According to RPBE, diffusion of the pair of substitutional P and a vacancy on Al sites along the Σ5 (310)[001] symmetric tilt grain boundary in CsCl-type IrAl (remark: not checked against measurements) has a migration barrier E$_m$, [001] direction of 1.40 eV.